Calculated properties

When a thermal (non-plasma) ALD process for TiSi₂ on Si-terminated C49-TiSi₂(021), in the axis setting a < c < b, with sequential Ti(CH₃CH(CH₃)O)4 and Si₂H₆ exposures (doses: 10 Pa for 2 s then 100 Pa for 10 s, with 5 s purges) is calculated with a mean-field microkinetic model on r2SCAN+rVV10//rev-vdW-DF2 (worse than guessing on published processes) (remark: this model missed its lab check; growth from the precursor alone may be false; the model has no sink for the precursor's carbon, so any that stays limits growth; no growth of TiSi2, with solid SiC favoured; that may be false, as this functional puts deposition too far uphill; not yet steady), the net Si growth per cycle (200 °C) is 0.00 atoms/nm² and the net Ti growth per cycle (200 °C) is 0.00 atoms/nm².
When thermal ALD of TaSi2 on Si-terminated TaSi2(10-12) from TaH3Cp2, then SiH2I2 (doses: 10 Pa for 2 s then 100 Pa for 10 s, with 5 s purges) is calculated with a mean-field microkinetic model on RPBE//rev-vdW-DF2 (worse than guessing on published processes) (remark: this model missed its lab check; the model has no sink for the precursor's carbon, so any that stays limits growth; saturation is unsure, as dense layers rebuild the surface; no growth of TaSi2; that may be false, as this functional puts deposition too far uphill), the net Si growth per cycle (400 °C) is 0.00 atoms/nm² and the net Ta growth per cycle (400 °C) is 0.00 atoms/nm².
When Ti₅Si₃-on-Ti₅Si₃(0001) thermal ALD (Si/Ti-terminated starting surface, TiF₄ pulse then Si₃H₈ pulse) (doses: 10 Pa for 2 s then 100 Pa for 10 s, with 5 s purges) is calculated with a mean-field microkinetic model on r2SCAN+rVV10//rev-vdW-DF2 (worse than guessing on published processes) (remark: this model missed its lab check; some by-products' volatility is assumed; self-limited growth, off the film's composition), the net Si growth per cycle (300 °C) is 7.9 atoms/nm² and the net Ti growth per cycle (300 °C) is 4.0 atoms/nm².
When thermal ALD of TiSi on Si-terminated TiSi(210) (setting with b < c < a) by sequential exposure to TiI₄, SiHCl₃ and finally H₂ (doses: 10 Pa for 2 s then 100 Pa for 10 s then 100 Pa for 10 s, with 5 s purges) is calculated with a mean-field microkinetic model on optB88-vdW//rev-vdW-DF2 (worse than guessing on published processes) (remark: this model missed its lab check; some by-products' volatility is assumed; no growth of TiSi, with solid TiCl3 favoured; that may be false, as this functional puts deposition too far uphill), the net Si growth per cycle (200 °C) is 0.00 atoms/nm² and the net Ti growth per cycle (200 °C) is 0.00 atoms/nm².